a free-standing (-111) film of 6 cation layers cut from monoclinic (P21/c) ZrO2, bare, doped with 1 La for Zr and 1 interstitial H per 44 Å² cell, dopants in the second cation layer by r2SCAN on r2SCAN+rVV10 geometries (remark: not checked against measurements) => solution energy (taking up hexagonal La2O3 and H2O and giving off monoclinic ZrO2) 0.732 eV per La, change on doping in the vacuum-level step (face near the dopants minus far face) 0.61 eV
t-Hf₀.₅Zr₀.₅O₂ (101) slab in vacuum (P42/nmc, 6 cation layers), indexed on a 3.6 × 3.6 × 5.2 Å cell, Hf and Zr in alternate planes, bare, doped with 1 La for Hf and 1 interstitial H per 45 Å² cell, dopants in the outermost cation layer by PBEsol on r2SCAN+rVV10 geometries (remark: not checked against measurements) => solution energy (taking up hexagonal La2O3 and H2O and giving off monoclinic HfO2) -2.348 eV per La, change on doping in the vacuum-level step (face near the dopants minus far face) -1.20 eV
Pca2_1 HfO₂ (100) slab in vacuum (6 cation layers), polar axis c, 1×2 cell, bare, doped with 1 La for Hf and 1 interstitial H per 51 Å² cell, dopants in the outermost cation layer by r2SCAN+rVV10 (remark: not checked against measurements; the doped film is only metastable) => solution energy (taking up hexagonal La2O3 and H2O and giving off monoclinic HfO2) -2.245 eV per La, change on doping in the vacuum-level step (face near the dopants minus far face) -1.12 eV